First-principles data

## Ba3As2Sb in P-62m
DFT (PBEsol) results
remark: doubtful: the gap is so narrow that the bands may be crossed or inverted
theoretical smallest direct gap: 0.314 eV